First-principles data

At the DFT (r2SCAN) level, hexagonal AlPtNb in P-62m shows a mass density of 10.80 g/cc, an average nearest-neighbour interatomic distance of 2.672 Å, an a-axis lattice constant of 7.417 Å, a lattice parameter c of 3.049 Å and a mean Al-site bond distance (CN = 12) of 2.861 Å.

According to DFT (r2SCAN), orthorhombic TlCs4Sb3 in Pmm2 (on the lattice of Cs4TlBi3) has an average nearest-neighbour interatomic distance of 3.514 Å and a mean Sb-site bond distance (CN = 2) of 2.974 Å.